DFT results

1. PdGeSe (P2₁3): mBJ calculated mBJ band gap 0.00 eV